{"formula": "Al0.625Ga0.375N/In0.25Al0.75N heterostructure, (0001) orientation, at the in-plane lattice constant of Al0.625Ga0.375N", "xc": "HSE06 with spin–orbit coupling", "remark": "this method failed a lab check: barrier for holes", "hole barrier from Al0.625Ga0.375N into In0.25Al0.75N [eV]": -0.323}
{"formula": "AgCl(100) (Fm-3m) on a Ba3MgNb2O9(01-11) (P-3m1) substrate", "xc": "r²SCAN+rVV10", "work of separation per unit area [J m-2]": 1.08, "minimum interfacial distance [Å]": 2.49, "interface dipole [eV]": 0.893}
{"formula": "LiF(100) (Fm-3m) on a CdCl2(0001) (R-3m) substrate", "xc": "r²SCAN+rVV10", "work of separation per unit area [J m-2]": 0.193, "minimum interfacial distance [Å]": 3.03, "interface dipole [eV]": -0.213}
{"formula": "Fm-3m PbTe(100) on I4/mmm Rb2CaH4(001)", "xc": "r²SCAN+rVV10 with HSE06 band edges", "hole barrier from PbTe into Rb2CaH4 [eV]": 1.84, "electron barrier from Rb2CaH4 into PbTe [eV]": -2.20}
{"formula": "ZnGa2O4(111) (Fd-3m) on a MgB7(001) (Imma) substrate, fit 2", "xc": "r²SCAN+rVV10", "work of separation per unit area [J m-2]": 3.07, "minimum interfacial distance [Å]": 1.43, "interface dipole [eV]": -2.69}
{"formula": "PbS(100) (Fm-3m) covered by KF(100) (Fm-3m)", "xc": "r²SCAN+rVV10 with HSE06 band edges", "hole barrier from KF into PbS [eV]": -4.24, "electron barrier from PbS into KF [eV]": 3.71}
{"formula": "RuAl(100) (Pm-3m)/GaN(100) (F-43m) contact", "xc": "r²SCAN+rVV10 with HSE06 band edges", "remark": "this method failed a lab check: a barrier's change between two metals on one substrate", "Schottky barrier height for electrons [eV]": 1.17, "Schottky barrier height for holes [eV]": 1.84}
{"formula": "LaSi2/InGaP2(110)", "xc": "r²SCAN with HSE06 band edges", "remark": "this method failed a lab check: a barrier's change between two contacts on one III–V crystal; this method failed a lab check: a barrier's change between two nitrides or other such compounds on Si or Ge", "Schottky barrier height for electrons [eV]": 0.778, "Schottky barrier height for holes [eV]": 0.956}
{"formula": "Au(111) (Fm-3m) on a LaAlO3(11-20) (R-3c) substrate", "xc": "r²SCAN+rVV10", "remark": "this method failed a lab check: work of separation", "work of separation per unit area [J m-2]": 0.815}
{"formula": "P-3m1 CaI2(0001) on Cmc21 ZrGeTe4(010)", "xc": "r²SCAN+rVV10 with HSE06 band edges", "hole barrier from CaI2 into ZrGeTe4 [eV]": -2.14, "electron barrier from ZrGeTe4 into CaI2 [eV]": 1.50}
{"formula": "Zr(10-10) (P63/mmc)/GaN(10-10) (P63mc) contact", "xc": "r²SCAN+rVV10 with HSE06 band edges", "remark": "this method failed a lab check: a barrier's change between two metals on one substrate", "Schottky barrier height for electrons [eV]": 1.16, "Schottky barrier height for holes [eV]": 2.04}
{"formula": "InP(100) (F-43m) on a MoTe2(0001) (P63/mmc) substrate", "xc": "r²SCAN+rVV10", "work of separation per unit area [J m-2]": 0.331, "minimum interfacial distance [Å]": 3.16, "interface dipole [eV]": 0.360}